Calculated properties

* Ti at the Ir(111)/3C-SiC(111) coincidence interface with Si-terminated SiC, 0.77 nm² of interface per solute atom, surface cell ratio 4:3, relative rotation 30°, residual SiC strain 1.9% / 1.9%: RPBE (remark: the same calculation in r2SCAN missed its lab check; an idealized interface, with no sites tried inside the SiC; the conductor would break within itself first; includes a transfer of charge that parted faces wouldn't have) Rice-Wang change in the work of separation per solute atom (negative if embrittling) (solute on the SiC fracture surface) 2.48 eV
* (0001) surface of β-Si3N4 terminated by NH2 (6.0 nm⁻²) and NH (6.0 nm⁻²), etch step (*N)2(*NH)Si(SH) + HF(g) + H2O(g) → (*N)2SiF(SH) + *NH2 + H2O(g) (HF breaking the Si-N back bond (to *NH), with H2O as the proton's relay), 1.50 nm² surface cell: RPBE//r2SCAN+rVV10 (remark: r2SCAN+rVV10 missed its lab check on barriers; a higher saddle may lie on the way; a proton is already shared or passed in the adsorbed state; the path runs on past a lower adduct) activation barrier (from the adsorbed state) 2.49 eV, overall barrier (largest rise from any state to a later one, desorption included) 2.49 eV
* the 180° domain wall on (010) in polar orthorhombic (Pca21) ZrO2, with the tetragonal pattern kept and the polar layers shifted by half a cell, strained across the polar axis by +3% along a and 0% along b: HSE06 on r2SCAN+rVV10 geometries (remark: not checked against measurements; no true barrier, as the top lies below an end in this method) barrier for the whole wall to move one step (with oxygen staying in its cation tetrahedron) -16.7 mJ/m²
* non-crystalline SiO2 with free OH, rearranged, then with added HCl at an areal density of 2.8 nm⁻², recoil ejection of HCl from the surface, non-covalently held HCl, kicked as one body along the outward normal with 0.7143 eV, Cl depth 1.35 Å from the topmost atom, 1.45 nm² cell, 0 K, one trajectory: r2SCAN molecular dynamics (remark: a learned potential made the glass) magnetic moment within the HCl's atomic spheres (at 230.8 fs) 0.00 μB, magnetic moment within the HCl's atomic spheres (at 278.8 fs) 0.00 μB, magnetic moment within the HCl's atomic spheres (at 334.3 fs) 0.00 μB
* ordered Hf0.5Zr0.5O2 (space group #7), W dopant on a Hf site neighboring a Zr vacancy defect, polar orthorhombic phase, Hf and Zr in alternate (001) planes, charge -1, spin 1/2, about C1 symmetry, nucleus: O with 2 Hf at 2.16 to 2.29 Å, 2 Zr at 2.18 to 2.27 Å and 1 O at 2.22 Å, 2.22 Å from the atom with the most spin: HSE06 (remark: this charge is never the stable one) principal ¹⁷O hyperfine value (smallest in size) -22.7 MHz, principal ¹⁷O hyperfine value (middle in size) -22.9 MHz, principal ¹⁷O hyperfine value (largest in size) -105 MHz, core-polarization part of the isotropic ¹⁷O hyperfine coupling 23.1 MHz
* an extra F atom in amorphous WN, mean over cells: r2SCAN (remark: not checked against measurements; a cell of the glass isn't fully settled; a most stable site has a host atom moved to another place, and a lower one may have been missed; a learned potential made the glass) zero-point correction to the solution energy at the most stable site (from F2 gas) 0.03 eV
* CH3C(CH2)N adsorbed on Si-terminated CoSi2(111) precovered with 16.1 Si per nm², 1.12 nm² cell: RPBE//rev-vdW-DF2 (remark: the same calculation in rev-vdW-DF2 missed its lab check on clean surfaces) formation energy (against CH4(g), NH3(g) and H2(g)) 3.61 eV, change in adsorption energy from the clean surface (positive if weaker) 0.18 eV
* titanium (space group #194), interstitial Rh (Rh_{i}) diffusion: PBEsol on r2SCAN geometries (remark: not checked against measurements) solution energy at the highest saddle (against bulk Rh) 0.87 eV
* monoclinic hafnium(IV) oxide, Lu dopant on a Hf site neighboring a W dopant on a Hf site, energetically preferred configuration in each charge state: r2SCAN (remark: the supercell may bias an open shell's anisotropy; not checked against measurements) lowest principal value of the elastic dipole (positive if it expands the crystal) (charge 0) -0.3 eV, middle principal value of the elastic dipole (positive if it expands the crystal) (charge 0) 0.5 eV, highest principal value of the elastic dipole (positive if it expands the crystal) (charge 0) 0.8 eV
* alpha-aluminum(III) oxide (space group #167), Hf dopant on an Al site neighboring a Si dopant on an Al site, energetically preferred configuration in each charge state: r2SCAN (remark: not checked against measurements) transition level above valence band (0/-2) 6.62 eV, pressure coefficient of the transition level's height above the valence band (0/-2) 30 meV/GPa, pressure coefficient of the transition level's depth below the conduction band (0/-2) 19 meV/GPa
* reaction Ir(hfac)(CO)2* → Ir(CF3C(O)CC(CF3)O)(CO)2* + H* on Ir(211) precovered with 4.4 Al per nm², 1.82 nm² cell, hfac: hexafluoroacetylacetonate: harmonic transition-state theory on optB88-vdW//rev-vdW-DF2 (remark: the same calculation in rev-vdW-DF2 missed its lab check on clean surfaces' barriers; the barrier may be too high, as the path starts above the reactants' lowest state; may be too fast, as any rise to the separated fragments isn't counted) log10 of the reaction probability per collision from the gas (300 °C) 0.0
* aluminium nitride (space group #216), Li interstitial at the (111) intrinsic stacking fault, charge state +1, relative to its most stable bulk site on the lower-energy side of the polar fault: r2SCAN (VASP) (remark: not checked against measurements; uncertain by about 0.02 eV from the potential step across the fault) site energy (1.1 Å from the fault's middle towards the anion face, beside 3 N) 0.759 eV, site energy (1.4 Å from the fault's middle towards the cation face, beside 3 N) 0.508 eV, site energy (3.5 Å from the fault's middle towards the cation face, beside 4 Al and 6 N) 1.565 eV, site energy (3.5 Å from the fault's middle towards the anion face, beside 4 N) 0.507 eV, site energy (4.1 Å from the fault's middle towards the cation face, beside 4 N) 0.001 eV, site energy (4.1 Å from the fault's middle towards the anion face, beside 4 Al and 6 N) 2.068 eV